HSE06-D3//r2SCAN+rVV10 gives pyrrole adsorbed on α-quartz SiO2(0001) with 9.7 geminal silanols per nm² (coverage 0.70 per nm², intact) (remark: the same calculation in r2SCAN+rVV10 missed its lab check) an adsorption energy (negative if bound) of -0.51 eV.
harmonic transition-state theory on rev-vdW-DF2 gives CH2N* → HCN* + H* on the Si/Ti-terminated C54-TiSi2(131) surface (lattice parameters a < b < c) (remark: this method missed its lab check on barriers) a log10 of the forward rate constant in s⁻¹ (200 °C) of 1.9, a log10 of the forward rate constant in s⁻¹ (300 °C) of 3.8 and a log10 of the forward rate constant in s⁻¹ (400 °C) of 5.2.
HSE06 (partly with r2SCAN force constants) + T-matrix and Boltzmann transport gives Fe substituting for B (Fe_B) in c-boron arsenide (defect charge +1, conc. 1E20 cm-3, temp. 300 K, relaxation-time approx., w/o free-carrier scattering) (remark: the same calculation in r2SCAN missed its lab check on dopants that give free carriers; from a small supercell, whose images affect the defect strongly) a phonon frequency (below which 50% of the heat is carried) of 3.7 THz and a phonon mean free path (below which 50% of the heat is carried) of 220 nm.
DFT-HSE06 predicts that N_O in amorphous In-Zn oxide (In:Zn = 2:1) (mean over 3 sites with 3 In around the replaced O) (remark: a learned potential made the glass; not checked against measurements, and a related check on crystals missed; a single hole may be bound too weakly) has an effective correlation energy U of 0.10 eV.
ωB97M-V//ωB97X-D3(BJ) predicts that the gas-phase dissociation RuEt(CO) → Ru(CO) + C2H5 (remark: not checked against measurements) has a bond dissociation energy at 0 K of 2.41 eV.
r2SCAN ΔSCF on r2SCAN+rVV10 geometries predicts that a C atom (in C5H7O2; bonded to 3 H and C; one of 2 alike) of reacted acetylacetone (enol) (split into C5H7O2 (on Hf) and H (on O)) on hydroxylated m-HfO2(001) at a bridging OH coverage of 7.6 nm⁻² (surface concentration Γ = 0.95 nm⁻²) (remark: not checked against measurements; other products may be lower) has a core-level C 1s binding-energy shift (relative to C bonded to 3 H and C in gaseous Hacac, 1.50 Å from its heavy neighbour) of -1.01 eV, an initial-state part of the C 1s shift (relative to C bonded to 3 H and C in gaseous Hacac, 1.50 Å from its heavy neighbour) of 0.15 eV and a final-state (screening) part of the C 1s shift (relative to C bonded to 3 H and C in gaseous Hacac, 1.50 Å from its heavy neighbour) of -1.16 eV.
B3LYP-D4/C-PCM gives the fourth transition state in the aqueous cleavage of the Si-N bond of SiF2-NH in the ring SiF2NH(SiH2NH)2 (a cluster model of silicon nitride) by acid hydrolysis with H3O⁺ (3 further explicit waters, etchant at 1 mol/L, associative path; at this point: H transfer) a Si-N distance (bond to the leaving group) of 1.791 Å and a magnitude of the imaginary frequency of 915 cm-1.
CCSD(T)//PBE0-D3(BJ) predicts that the gas-phase reaction ReCl → Re + Cl (remark: a ground state's spin is unsure) has a bond dissociation enthalpy at 298 K of 284.9 kJ/mol.
PBE0-D3(BJ) gives the gas-phase reaction Ni(acac)2 → Ni(CH3C(O)CHCO)(acac) + CH3 (acac: acetylacetonate) (remark: not checked against measurements; a ground state's spin is unsure) a reaction enthalpy at 298 K of 310.1 kJ/mol and a reaction entropy at 298 K and 1 bar of 192 J/(mol K).
PBEsol on HSE06 geometries gives a vacancy–H defect pair (V_O–H_i) in α-alumina in #167 (charge 0, spin 1/2, about C1 symmetry, nucleus: Al with 5 O at 1.87 to 2.02 Å, with the most spin) (remark: this charge is never the stable one) a quadrupole coupling eQVzz/h of ²⁷Al of -4.12 MHz and a net spin on the atom (in its Voronoi cell) of 0.255 electrons.
transition-state theory on optB88-vdW//r2SCAN+rVV10 gives the reaction Ru(tmm)(CO)3 → Ru(tmm)(CO)2* + CO (Ru(tmm)(CO)3 = tricarbonyl(trimethylenemethane)ruthenium) at a full inhibitor layer of benzotriazole (bound by benzotriazole + NH2* → C6H4N3* + NH3; 3.4 per nm²) on amorphous Si3N4 with 4.3×10¹⁴ cm⁻² NH2 and 4.3×10¹⁴ cm⁻² NH (A = 1.16 nm², P = 10 Pa) (remark: not checked against measurements; from a constrained structure, not a true saddle; its edge-sharing tetrahedra may be unusually reactive; one patch of a glass that a learned potential made; the final products' energy is unknown; the slab has a lower form; with estimated vibrations) a log10 of the net rate per site in s⁻¹, ignoring competing reactions (150 °C) of -34.4, a log10 of the net rate per site in s⁻¹, ignoring competing reactions (250 °C) of -27.9 and a log10 of the net rate per site in s⁻¹, ignoring competing reactions (350 °C) of -23.4.
DFT-PBEsol gives boron atoms inserted at random interstitial positions in ruthenium (Ru) in #194 (concentration of 12.0 per 100 host sites) a root-mean-square displacement of the atoms from their lattice sites of 0.15 Å, a largest principal strain against the perfect crystal at equal volume (in any cell, uncertain by up to 2 points) of 1.2 % and a mean number of Ru neighbors of an interstitial of 6.
r2SCAN+rVV10 predicts that Ca-substituted polar orthorhombic HfO2 with Ca on 3.12% of cation sites and 1.56% of the O sites vacant to compensate it ((001) thin film under -3% biaxial strain, one quasirandom Hf31CaO63 supercell) has a mean Bader charge of Ca of 1.57 e, a mean Bader charge of Hf of 2.72 e and a mean Bader charge of O of -1.36 e.
optB88-vdW//rev-vdW-DF2 gives CO(ads) on Mo(111) (1.2 nm² surface supercell) (remark: the surface itself rearranges) a mean adsorption energy per adsorbate (negative if bound) (19.1 per nm²) of -0.98 eV.
PBEsol ΔSCF on r2SCAN+rVV10 geometries predicts that a surface Ir atom (bonded to 9 Ir, and to Cl of the adsorbate; 1.2 Å below the adsorbate-free surface's top heavy atom; one of 3 alike) beside reacted Si2Cl6 (split into Cl2Si (on Ir and O), Cl3OSi (with O from the slab, on Ir) and Cl (on Ir)) on Ir(111)-(2×2) with 0.25 ML of O in fcc sites (surface concentration Γ = 0.98 nm⁻²) (remark: its lab check passed, but had no case like this; other products may be lower) has a core-level Ir 4f7/2 binding energy (from the Fermi level, calibrated to one measured line) of 60.51 eV and a core-level Ir 4f7/2 binding-energy shift (relative to the substrate's own line) of -0.30 eV.
HSE06 (partly with r2SCAN force constants) + T-matrix and Boltzmann transport predicts that interstitial H in zinc-blende GaP in F-43m (charge +1, no free-carrier scattering) (remark: the same calculation in r2SCAN missed its lab check on dopants that give free carriers; the defect's scattering is probably a little low; rough, as an atom is too loosely held to be harmonic) has a threshold defect concentration (lowering the lattice thermal conductivity at 300 K by 10%) of 8.8e+17 cm⁻³ and a threshold defect concentration (lowering the lattice thermal conductivity at 300 K by 50%) of 2.4e+19 cm⁻³.
rev-vdW-DF2 gives Al(CH3CH(CH2)CH3)2Br adsorbed on Al/Sc-terminated Al3Sc(111) a shortest bond from adsorbate Al to surface Al of 2.85 Å, a shortest bond from adsorbate Al to surface Sc of 3.31 Å, a shortest bond from adsorbate Br to surface Sc of 2.68 Å, a Al-Br bond length within the adsorbate of 2.51 Å, a Al-C bond length within the adsorbate of 2.01 Å and a longest C-C bond length within the adsorbate of 1.54 Å.
ωB97M-V/SMD//B3LYP-D4 gives the third intermediate in the aqueous cleavage of the Ge-O bond of Ge(OH)2F-OGe(OH)3 (a cluster model of GeO2) by HF (3 further explicit waters, etchant at 1 mol/L, associative path; at this point: adduct) a Ge-O Wiberg bond order (bond to the leaving group) of 0.62, an intrinsic atomic orbital charge on the central Ge of 1.78 e and an intrinsic atomic orbital charge on the leaving O of -0.96 e.
B2GP-PLYP-D3(BJ)//ωB97X-D3(BJ) gives the gas-phase ion-pair formation e⁻ + MoCl3(OiPr) → MoCl3⁻ + OiPr⁺ (rearranged) + e⁻ (remark: not checked against measurements) a thermochemical threshold energy at 0 K of 6.83 eV.
r2SCAN + T-matrix and Boltzmann transport gives Br substituting for N (Br_N) in gallium nitride (GaN) (defect charge +2, conc. 1E20 cm-3, temp. 300 K, relaxation-time approx., w/o free-carrier scattering) (remark: this method missed its lab check on dopants that give free carriers; the defect's scattering is probably a little low) a phonon frequency (below which 50% of the heat is carried) of 1.8 THz and a phonon mean free path (below which 50% of the heat is carried) of 1100 nm.
LAK on r2SCAN geometries gives an O atom (bonded to 2 In and 2 Ga at 1.92 to 2.29 Å) in amorphous InGaZnO_x (In/Ga/Zn molar ratio 2/1/1) (quenched structure 7, no defects) (remark: such values missed their lab check; a learned potential made the glass) a quadrupole coupling C_Q of ¹⁷O of 2.01 MHz.
r2SCAN+rVV10 with PBEsol's Born charges and ε∞ predicts that a rutile TiO2 supercell of 12 formula units with 3 Ti replaced by Sc and another 1 Sc added interstitially (lowest-energy arrangement identified, unstressed, P1, a ≤ b in the ideal rutile setting, single-domain constant-strain response at 0 K) (remark: this method missed its lab check; the rutile cell can't hold a distortion that may lower it; undoped rutile TiO2 comes out much too soft) has a lowest principal static permittivity of 43.0, a middle principal static permittivity of 49.5 and a highest principal static permittivity of 88.8.
binary-encounter-Bethe (BEB) theory on Hartree-Fock orbitals with an ωB97M-V threshold predicts that gaseous C2H5Cl (name: chloroethane) (remark: not checked against measurements) has a total electron-impact ionization cross section at 12 eV of 0.236 Å², a total electron-impact ionization cross section at 15 eV of 1.06 Å², a total electron-impact ionization cross section at 20 eV of 3.03 Å², a total electron-impact ionization cross section at 30 eV of 5.93 Å², a total electron-impact ionization cross section at 50 eV of 8.34 Å² and a total electron-impact ionization cross section at 70 eV of 8.82 Å².
PBEsol (partly with r2SCAN force constants) + T-matrix and Boltzmann transport predicts that Sb substituting for Ge (Sb_Ge) in zinc blende GeSi (ordered structure, +1 charge state, defect concentration 1×10²⁰ cm⁻³, electron-phonon scattering neglected) (remark: the same calculation in r2SCAN missed its lab check on dopants that give free carriers; the real, disordered material conducts heat much less well) has a lattice thermal conductivity at 300 K (free paths limited by boundaries to 20 nm) of 8.37 W/(m K), a lattice thermal conductivity at 300 K (free paths limited by boundaries to 100 nm) of 19.0 W/(m K) and a lattice thermal conductivity at 300 K (free paths limited by boundaries to 1000 nm) of 37.8 W/(m K).
HSE06 on r2SCAN geometries gives an O atom (bonded to 3 In and 1 Zn; to 2 In and 1 Zn without the defect; 2.83 Å from the defect) at interstitial H (charge +1; as a hydroxyl; nearest metals Zn at 2.2 Å, Ga at 2.5 Å, Ga at 2.8 Å, Zn at 2.8 Å and In at 3.0 Å) in amorphous InGaZnO_x (In/Ga/Zn molar ratio 3/1/2) (remark: such values missed their lab check; a learned potential made the glass) a quadrupole coupling C_Q of ¹⁷O of -3.37 MHz.
DFT-r2SCAN gives an O atom (bonded to 1 Ga and 2 Zn at 1.82 to 1.94 Å) in melt-quenched amorphous InGaZnO4 (quench rate 3 K/ps) (quenched structure 7, no defects) (remark: such values missed their lab check; a learned potential made the glass) a quadrupole coupling C_Q of ¹⁷O of 5.34 MHz and a field-gradient asymmetry η of 0.49.
r2SCAN+rVV10//rev-vdW-DF2 gives the reaction Ti(CH3CH(CH3)OH)(CH3CH(CH3)O)(NH)* → Ti(CH3CH(CH3)O)(NH)* + CH3CH(CH3)OH* on N/Ti-terminated TiN(100) (remark: this method puts whole depositions too far uphill) a reaction energy (each species adsorbed separately) of 0.20 eV.
CCSD(T)//ωB97X-D3(BJ) predicts that the gas-phase dissociative ionization e⁻ + SiMe(OH)3 → Si(OH)3⁺ + CH3 + 2 e⁻ (remark: not checked against measurements) has a thermochemical threshold energy at 0 K of 10.85 eV.
HSE06 on r2SCAN geometries predicts that Si3Ge in the P-4m2 structure with 6.25% substitution of Ge by B (7.5×10²⁰ cm⁻³) (ordered alloy, periodically repeated neutral dopants, lattice constants fixed at the undoped r2SCAN values, no SOC) (remark: not checked against measurements) has a number of free holes per dopant of 1 and a computed band gap of the undoped host of 0.908 eV.
r2SCAN-D4//ωB97X-D3(BJ) predicts that the gas-phase dissociation 4-MeOC6H4NH2 → C7H7O (SMILES COc1cc[c]cc1) + NH2 (parent molecule: 4-methoxyaniline) (remark: not checked against measurements) has a bond dissociation energy at 0 K of 4.14 eV.
scalar-relativistic ωB97M-V predicts that an isolated neutral Ar–Ga atom pair (lowest electronic state found, relative to the separated-atom limit) (remark: not checked against measurements) has an interaction energy (1.1 Å apart) of 62.15 eV, an interaction energy (1.2 Å apart) of 42.16 eV, an interaction energy (1.3 Å apart) of 28.62 eV, an interaction energy (1.4 Å apart) of 19.51 eV, an interaction energy (1.5 Å apart) of 13.41 eV and an interaction energy (1.6 Å apart) of 9.304 eV.
RPBE on rescaled r2SCAN geometries predicts that an O interstitial (O_i) in dititanium nitride (Ti2N) in #136 (H2O and H2 partial pressures of 1 bar each, compound formation neglected) (remark: not checked against measurements; beyond the dilute limit, so only a formal value) has a log10 of the solubility in O atoms per host atom (100 °C) of 15.1, a log10 of the solubility in O atoms per host atom (400 °C) of 7.4 and a log10 of the solubility in O atoms per host atom (800 °C) of 4.0.